DFT results

r2SCAN+rVV10 gives As2Ca2Sn [No. 127] a mean atoms-in-molecules (AIM) basin volume for Ca of 14.0 Å^3, a mean atoms-in-molecules (AIM) basin volume for Sn of 30.2 Å^3 and a mean atoms-in-molecules (AIM) basin volume for As of 31.6 Å^3.
r2SCAN meta-GGA gives NiPd2Zn9 [No. 2] a mean atoms-in-molecules (AIM) basin volume for Ni of 13.1 Å^3, a mean atoms-in-molecules (AIM) basin volume for Pd of 16.7 Å^3 and a mean atoms-in-molecules (AIM) basin volume for Zn of 13.1 Å^3.
r2SCAN meta-GGA gives Cu6Se8SnW [No. 216] a mean atoms-in-molecules (AIM) basin volume for Cu of 14.8 Å^3, a mean atoms-in-molecules (AIM) basin volume for Sn of 21.2 Å^3, a mean atoms-in-molecules (AIM) basin volume for W of 15.4 Å^3 and a mean atoms-in-molecules (AIM) basin volume for Se of 29.3 Å^3.
r2SCAN meta-GGA predicts that NaLi(NO3)2 [C2/c] has a mean atoms-in-molecules (AIM) basin volume for Na of 8.3 Å^3, a mean atoms-in-molecules (AIM) basin volume for Li of 3.6 Å^3, a mean atoms-in-molecules (AIM) basin volume for N of 5.7 Å^3 and a mean atoms-in-molecules (AIM) basin volume for O of 14.8 Å^3.
r2SCAN+rVV10 predicts that AuCl4K2 [No. 123] has a mean atoms-in-molecules (AIM) basin volume for K of 20.4 Å^3, a mean atoms-in-molecules (AIM) basin volume for Au of 24.2 Å^3 and a mean atoms-in-molecules (AIM) basin volume for Cl of 31.3 Å^3.
r2SCAN meta-GGA gives In8PdSn2 [No. 12] a mean atoms-in-molecules (AIM) basin volume for Pd of 22.0 Å^3, a mean atoms-in-molecules (AIM) basin volume for In of 25.6 Å^3 and a mean atoms-in-molecules (AIM) basin volume for Sn of 29.4 Å^3.
r2SCAN+U gives KBaUBr6 [P-31c] a mean atoms-in-molecules (AIM) basin volume for K of 23.6 Å^3, a mean atoms-in-molecules (AIM) basin volume for Ba of 29.2 Å^3, a mean atoms-in-molecules (AIM) basin volume for U of 22.9 Å^3 and a mean atoms-in-molecules (AIM) basin volume for Br of 46.5 Å^3.
r2SCAN+U gives CrH2LiO10P2V [No. 1] a mean atoms-in-molecules (AIM) basin volume for Li of 3.1 Å^3, a mean atoms-in-molecules (AIM) basin volume for Cr of 7.5 Å^3, a mean atoms-in-molecules (AIM) basin volume for V of 6.9 Å^3, a mean atoms-in-molecules (AIM) basin volume for H of 1.9 Å^3, a mean atoms-in-molecules (AIM) basin volume for P of 2.7 Å^3 and a mean atoms-in-molecules (AIM) basin volume for O of 14.6 Å^3.
r2SCAN+rVV10 gives C14H12Cl4Sn [No. 15] a mean atoms-in-molecules (AIM) basin volume for Sn of 17.8 Å^3, a mean atoms-in-molecules (AIM) basin volume for C of 10.6 Å^3, a mean atoms-in-molecules (AIM) basin volume for H of 6.4 Å^3 and a mean atoms-in-molecules (AIM) basin volume for Cl of 30.9 Å^3.
r2SCAN meta-GGA gives La2Ag2Si3 [Cmcm] a mean atoms-in-molecules (AIM) basin volume for La of 22.3 Å^3, a mean atoms-in-molecules (AIM) basin volume for Ag of 20.0 Å^3 and a mean atoms-in-molecules (AIM) basin volume for Si of 21.8 Å^3.
r2SCAN meta-GGA predicts that BiKLi6O6 [No. 166] has a mean atoms-in-molecules (AIM) basin volume for K of 18.3 Å^3, a mean atoms-in-molecules (AIM) basin volume for Li of 2.9 Å^3, a mean atoms-in-molecules (AIM) basin volume for Bi of 12.8 Å^3 and a mean atoms-in-molecules (AIM) basin volume for O of 16.6 Å^3.
r2SCAN meta-GGA predicts that FeIr6Mn [No. 123] has a mean atoms-in-molecules (AIM) basin volume for Mn of 8.9 Å^3, a mean atoms-in-molecules (AIM) basin volume for Fe of 9.0 Å^3 and a mean atoms-in-molecules (AIM) basin volume for Ir of 15.5 Å^3.